First-principles data

hexagonal NbB2; r²SCAN; lattice constant a: 3.102 Å; lattice parameter c: 3.323 Å; density ρ: 6.867 g/cm3; average distance from each atom to its closest neighbor: 2.008 Å [measured: a = 3.1, c = 3.31 Å (C32), density 6.9 g/cm³]
Al2PAs (space group P-4m2); GGA-PBEsol; lattice constant a: 3.941 Å; lattice parameter c: 5.570 Å; density ρ: 3.069 g/cm3; average distance from each atom to its closest neighbor: 2.399 Å; shortest bond length from As to its first coordination sphere: 2.441 Å; largest As–ligand distance in the first coordination shell: 2.441 Å